First-principles data

Crystal & Method & Result \\
\hline
InAs(111)A (F$\bar{4}$3m) deposited on MoS$_2$(0001) (P6$_3$/mmc) & r2SCAN+rVV10 with HSE06 band edges & valence band offset E$_v$(InAs) − E$_v$(MoS$_2$) 1.02 eV; conduction band offset E$_c$(InAs) − E$_c$(MoS$_2$) -0.14 eV \\
P in the Ni matrix (T = 450 K) & DFT-r2SCAN & intergranular segregation free energy -1.036 eV; solute segregation energy at the strongest trapping site -1.189 eV; misfit volume ΔV -0.726 Å3 \\